First-principles data

compound	symmetry	case	theory	shortest H-Mo distance [Å]
Mo	Im-3m	Mn-H pair (Mn on Mo's site and interstitial H), 108-site supercell, 2.80 Å apart, sharing 2 host neighbours, H beside 4 Mo	r2SCAN	1.82